First-principles data

Crystal & Symmetry & Case & Theory & Remark & Result \\
\hline
c-boron nitride & - & vacancy on the N sublattice, charge -1, atom: B with 3 N at 1.54 to 1.80 Å and 1 B at 2.01 Å, 1.5 Å from the defect & DFT (r2SCAN) & the vacancy's electrons may be shared out unevenly & net Bader charge on B in the ground state 1.49 e; change in B Bader charge relative to the perfect crystal -0.70 e \\
bare Ge(100) p(2×2) surface with tilted dimers & - & B atom (in BCl2; bonded to 2 Cl, and to Ge of the surface) of reacted BCl3 (split into BCl2 (on Ge) and Cl (on Ge)), surface coverage 0.78 nm⁻² & r²SCAN on r²SCAN+rVV10 geometries & other products may be lower; less sure, as electrons probably drifted into a level that the hole pulls down & B Bader charge (core-hole state, incl. hole charge) 0.10 e; adsorbate's uptake of Bader electrons in response to core ionisation (overstates the charge transfer) 0.92 \\
clean β-Si3N4(0001) slab & - & B atom (in BCl2; bonded to 2 Cl, and to N of the surface) of reacted BCl3 (split into BCl2 (on N and Si) and Cl (on Si)), surface coverage 0.67 nm⁻² & r²SCAN on r²SCAN+rVV10 geometries & the surface is metastable, as it has a lower form; other products may be lower; less sure, as electrons probably drifted into a level that the hole pulls down & B Bader charge (core-hole state, incl. hole charge) 0.94 e; adsorbate's uptake of Bader electrons in response to core ionisation (overstates the charge transfer) 0.94 \\
Ni3Si (trinickel silicide) & Pm-3m, #221 & one B atom captured by the Si monovacancy, B in 12-fold Ni coordination & DFT (r2SCAN) & - & partial charge on boron from Bader analysis -0.13 e; volume of the B atom's Bader basin 8.8 Å^3 \\